First-principles data

A (001) slab of m-zirconium(IV) oxide (10.4 Å film) was studied in PBE, where its electron affinity χ equals 3.3 eV. Experimentally, ZrO2 (phase not stated) has an electron affinity of 2.07 eV.
An atomically thin sheet of ZnGeCl₆ [C2] (2 layers) was studied in rev-vdW-DF2, where its electron affinity χ equals 5.5 eV.
Within PBEsol, a (112̄0) slab of Al₃As₂Sb [P3m1] (10.3 Å film) is found to have an electron affinity χ of 4.6 eV.
An atomically thin sheet of ordered In₀.₅Ga₀.₅S₀.₅Se₀.₅ was studied in PBEsol, where its electron affinity χ equals 4.5 eV.
An atomically thin sheet of molybdomenite (lead(II) selenite) (1 layer) was studied in LDA, where its electron affinity χ equals 2.4 eV.
A neutral W vacancy defect (VW) in a sheet of tungsten(IV) sulfide (36-atom cell) was studied in LDA, where its electron affinity χ equals 5.6 eV.
A (112̄0) slab of ordered MgS₀.₆Se₀.₄ [R3m] (8.2 Å film) was studied in PBE, where its electron affinity χ equals 3.3 eV.
Within PBE+D3(BJ), a sheet of WMoS3Se [Pm] (2 layers) (remark: doubtful) is found to have an electron affinity χ of 4.3 eV.
Within PBE, a (100) slab of WTiO₄ [Imm2] (4.0 Å film) is found to have an electron affinity χ of 4.1 eV.
Within rVV10, the (110) surface of stishovite (SiO2) [P42/mnm] (5.9 Å film) is found to have an electron affinity χ of 4.2 eV. In the lab, SiO2 (phase not stated) shows an electron affinity of 0.9 eV.
The (001) surface of PtPdSe2S2 [P21/c] (5.6 Å film) was studied in LDA, where its electron affinity χ equals 4.5 eV.
A (100)-oriented film of Mg₂Ge₃O₈ (about 10 Å thick (on the ordered crystal's own axes), with Sn for the outermost Mg) was studied in LAK, where its electron affinity χ equals 2.3 eV.